Calculated properties

According to PBEsol+DMFT, TiTaRu$_2$Al$_4$ (P4mm, no. 99) has a largest screened d-shell local moment in the paramagnetic phase of 0.147 Bohr magnetons, a max. instantaneous d moment of 1.589 Bohr magnetons and a quasiparticle mass enhancement 1/Z of 1.081.

According to PBEsol+DMFT, Nb$_4$VN$_5$ (P$\bar{6}$m2, no. 187) has a largest screened d-shell local moment in the paramagnetic phase of 0.085 Bohr magnetons and a max. instantaneous d moment of 1.688 Bohr magnetons.